Simulation summary

YCuSe$_{2}$(11$\bar{2}$0) surface (P3m1, no. 156), 6.1 Å film by N12-SX => calculated band gap E$_{g}$ 2.0 eV
ScAgTe$_{2}$ (P$\bar{3}$m1, no. 164) by GW (G0W0@r²SCAN) => calculated band gap E$_{g}$ 1.1 eV
CdSn7O8 (Pmm2) by HSE06 => calculated band gap E$_{g}$ 0.0 eV
Pd$_{8}$SbSe$_{2}$(100) surface (C2/m, no. 12), 7.0 Å film by HSE06 => calculated band gap E$_{g}$ 0.0 eV